In4GaAs2Sb3 (Cm) / PBEsol / average of the 4 shortest interatomic distances from the Ga site 2.616 Å
Ga8P7Sb (Cm) / PBE / average of the 4 shortest interatomic distances from the Ga site 2.423 Å
Ga6PAs5 (Cm) / r2SCAN / average of the 4 shortest interatomic distances from the Ga site 2.438 Å
ordered In0.75Ga0.25N (Pc) / r2SCAN / average of the 4 shortest interatomic distances from the Ga site 1.983 Å
ordered Ga0.5Al0.5N (Cm) / PBEsol / average of the 4 shortest interatomic distances from the Ga site 1.945 Å
ordered GaAs0.25Sb0.5P0.25 (Pm) / r2SCAN / average of the 4 shortest interatomic distances from the Ga site 2.538 Å
ordered GaSe0.75S0.25 (Pm) / PBE+D3(BJ) / average of the 4 shortest interatomic distances from the Ga site 2.443 Å
Ga6Te2Se3S (Cm) / r2SCAN+D3(BJ) / average of the 4 shortest interatomic distances from the Ga site 2.487 Å